DFT results

When a surface O atom (bonded to O and 3 Ti; 1.8 Å below the adsorbate-free surface's top heavy atom) beside reacted F2 (split into 2 × F (on Ti)) on hydroxyl-covered anatase TiO2(001) with a terminal OH density of 4.7 × 10¹⁴ cm⁻² (coverage 0.78 per nm²) is calculated with r²SCAN ΔSCF on r²SCAN+rVV10 geometries (remark: its lab check passed, but had no case like this; the real surface's full reconstruction is left out; other products may be lower; less sure, as electrons probably drifted into a level that the hole pulls down), the O 1s core-level binding energy (CLBE, from the surface's pre-adsorption vacuum level, aligned to one measured peak) is 538.54 eV, the ΔEB(O 1s) relative to the substrate line is 2.89 eV and the screening component of the substrate-referenced oxygen 1s binding-energy shift is 0.53 eV. We ran r2SCAN on an H atom (neighbours Zn at 1.68 Å (which has 3 O), Zn at 1.86 Å (4 O); nearest O at 2.66 and 2.69 Å) at interstitial H (charge -1; as H on metal; nearest metals Zn at 1.7 Å, Zn at 1.9 Å, Zn at 2.5 Å, Zn at 2.8 Å and Zn at 3.1 Å) in amorphous In-Ga-Zn oxide (In:Ga:Zn = 2:1:3) (remark: such values missed their lab check, which had only other elements; a learned potential made the glass; usually not the lowest form at this charge; includes a lasting rearrangement of the glass) and found that its ²H QCC (C_Q) is 0.058 MHz and its ηQ is 0.09. When the Sn_Ga–F_i pair in wurtzite GaN (P63mc, #186) (in its lowest form at each charge) is calculated with HSE06 (remark: not checked against measurements), the charge-state transition level (+1/0) referenced to the VBM is 0.20 eV, the pressure coefficient of the (+1/0) transition level relative to the valence band maximum is -21 meV/GPa and the ∂(E_CBM − ε(+1/0))/∂P is 59 meV/GPa. We ran TASK on r²SCAN geometries on Mn-doped 4H-SiC (P6₃mc, 1.56% of Si sites substituted, 7.6×10²⁰ cm⁻³) (periodic array of neutral dopants, site beside 4 C (quasi-cubic), at the undoped r2SCAN lattice, site symmetry 3m, no spin-orbit coupling) (remark: not checked against measurements; another form is close in energy, and other methods may prefer it) and found that its impurity scattering potential for electrons (rms matrix element times cell volume) at q = 1.18 Å⁻¹ and 0.00 eV from the conduction band edge is 25 eV Å³. We ran r²SCAN+rVV10 on a monolayer of Al2S2Se adopting the α-In2Se3 structure, layer sequence S–Al–Se–Al–S from top to bottom (uniform polarization reversal at fixed lattice, starting with the fourfold metal below and sixfold above, s is the path length over all atoms) (remark: not checked against measurements) and found that its zX,mid − (zM1 + zM2)/2 at s = 0.28 Å is 0.33 Å, its zX,mid − (zM1 + zM2)/2 at s = 0.56 Å is 0.31 Å, its zX,mid − (zM1 + zM2)/2 at s = 0.86 Å is 0.27 Å, its zX,mid − (zM1 + zM2)/2 at s = 1.15 Å is 0.23 Å, its zX,mid − (zM1 + zM2)/2 at s = 1.42 Å is 0.18 Å and its zX,mid − (zM1 + zM2)/2 at s = 1.76 Å is 0.11 Å. We ran r2SCAN on Al on Hf's site next to interstitial Cu in monoclinic HfO2 (P21/c) (in its lowest form at each charge) (remark: not checked against measurements) and found that its minimum principal component of the elastic dipole tensor for q = 0 (positive = expansive) is -6.5 eV, its middle principal value of the elastic dipole tensor Pij at q = 0 (positive = expands the crystal) is 2.1 eV and its elastic dipole tensor, max. principal value (q = 0, > 0 for expansion) is 6.5 eV. When the reaction Ir(C2H4)2(acac)* → Ir(CH3C(O)CC(CH3)O)(C2H4)2* + H* on Ir(211) precovered with 2.2 B per nm² (1.82 nm² cell, acac: acetylacetonate) is calculated with harmonic transition-state theory on rev-vdW-DF2 (remark: this method missed its lab check on clean surfaces' barriers; may be too fast, as any rise to the separated fragments isn't counted), the common logarithm of the reaction probability per molecule striking the surface from the gas at 300 °C is 0.0. We ran harmonic transition-state theory on RPBE//rev-vdW-DF2 on MoOCl3(ads) → MoCl3(ads) + O(ads) on Mo(110) at a NH precoverage of 10.7 nm⁻² (1.12 nm² cell) (remark: the layer rearranges into a higher form than its reference, and a lower one may exist; may be too fast, as any rise to the separated fragments isn't counted; further bonds break past the saddle) and found that its log10 of the reactive uptake coefficient at 300 °C, excluding site blocking by the layer is -13.3. When a random distribution of W on the Rh sublattice of Rh (Fm-3m, #225) (5.8 per 100 lattice sites) is calculated with r²SCAN on PBEsol geometries, the approx. Rh share of PDOS(EF) is 97 % and the approx. W share of PDOS(EF) is 3 %. When an ordered monolayer of the amine C8H19N (R-NH2 → RNH2*, R = octyl) on clean Ag(111) single-crystal surface (3.97 molecules per nm², 2 per cell) is calculated with BEEF-vdW on rev-vdW-DF2 geometries (remark: this kind of calculation missed its lab check; such changes were mostly too negative; not every molecule is bonded to the surface), the WF shift vs. uncoated substrate is -1.58 eV. When an O atom (neighbours Ga at 1.83 Å (which has 4 O), Zn at 1.89 Å (3 O), Zn at 2.06 Å (4 O); 3.32 Å from the defect) at an O vacancy (charge 0; the missing O was bonded to 2 Ga and 1 Zn; nearest metals Ga at 1.2 Å, Ga at 1.5 Å, Zn at 2.7 Å, Ga at 3.5 Å and Zn at 3.6 Å) in amorphous Ga-Zn oxide (Ga:Zn = 2:1) is calculated with r²SCAN with a full core hole (remark: such values missed their lab check; a learned potential made the glass; includes a lasting rearrangement of the glass), the chemical shift of the O K absorption edge onset vs. the same atom with the defect absent is 0.01 eV and the shift in the center of gravity of the O K-edge absorption relative to the same atom without the defect is 0.03 eV. When the reaction AlCl3* → AlCl2* + Cl* on Al-terminated γ-TiAl(110) precovered with 3.7 CH3CH(CH3)O per nm² (1.37 nm² cell) is calculated with optB88-vdW//rev-vdW-DF2 (remark: the same calculation in rev-vdW-DF2 missed its lab check on clean surfaces' barriers; the layer rearranges into a higher form than its reference, and a lower one may exist; an adsorbed state may be short-lived; the search may have missed a lower arrangement of the layer; no saddle, as the path falls straight to the products), the barrier along the proposed path, relative to the adsorbed reactant is 0.06 eV.